DFT results

According to r2SCAN meta-GGA, hexagonal Zr3Co2Zn3 in P-62m has a mean atomic volume of 16.6 Å3/atom.

At the r2SCAN meta-GGA level, Na4Be3O5 in C2/c shows a mean atomic volume of 11.2 Å3/atom.

At the r2SCAN+U level, rhombohedral BaSr7MnFe7O24 in R3m shows a mean atomic volume of 11.5 Å3/atom.

According to r2SCAN+U+rVV10, monoclinic RbKCoBr4 in P21/m has a mean atomic volume of 33.2 Å3/atom.

According to r2SCAN meta-GGA, monoclinic Sr2CuIn3 in Cm has a mean atomic volume of 27.5 Å3/atom.

At the r2SCAN meta-GGA level, hexagonal AgScO2 in P63/mmc shows a mean atomic volume of 13.8 Å3/atom.

According to r2SCAN meta-GGA, orthorhombic La2Mg4IrCu in Amm2 has a mean atomic volume of 23.1 Å3/atom.

At the r2SCAN+rVV10 level, triclinic TlNpSn2Cl8 in P-1 shows a mean atomic volume of 30.6 Å3/atom.

At the r2SCAN meta-GGA level, orthorhombic Mg8Pd2Sn3 in Cmmm shows a mean atomic volume of 22.3 Å3/atom.

According to r2SCAN+U, triclinic La4FeGa3O12 in P-1 has a mean atomic volume of 11.9 Å3/atom.

At the r2SCAN meta-GGA level, triclinic LiNpVO6 in P-1 shows a mean atomic volume of 14.5 Å3/atom.

According to r2SCAN+U, FrMn2F6 in Fd-3m has a mean atomic volume of 16.7 Å3/atom.

According to r2SCAN+rVV10, monoclinic Tl3La2TmS6 in C2/m has a mean atomic volume of 27.5 Å3/atom.

According to r2SCAN meta-GGA, tetragonal Sr2Pd4CuGe3 in P-4m2 has a mean atomic volume of 19.4 Å3/atom.

At the r2SCAN meta-GGA level, trigonal La2Ni4InAl in P-3m1 shows a mean atomic volume of 19.3 Å3/atom.

At the r2SCAN+U+rVV10 level, trigonal Cr3TeI7 in P3m1 shows a mean atomic volume of 32.7 Å3/atom.